DFT results

gaseous AsH(OiPr)2⁻, doublet, anion of: diisopropoxyarsine
functional: ωB97X-D3(BJ)
As-H distance (center to ligand): 1.530 Å
shortest As-O distance (center to ligand): 1.999 Å
longest As-O distance (center to ligand): 2.014 Å
smallest H-As-O angle: 81 degrees
largest H-As-O angle: 86 degrees
O-As-O angle: 166 degrees